Calculated properties

With r2SCAN+rVV10 with HSE06 band edges, we obtain for a film of SnS2(0001) on HfSe2(0001) a band offset VBM(film) − VBM(substrate) of -1.48 eV and a band offset CBM(film) − CBM(substrate) of -0.201 eV.
Calculations on Fm-3m Li2S(110) on I-42d CuInS2(110) with r2SCAN+rVV10 with HSE06 band edges yield a band offset VBM(film) − VBM(substrate) of -1.30 eV and a band offset CBM(film) − CBM(substrate) of 1.84 eV.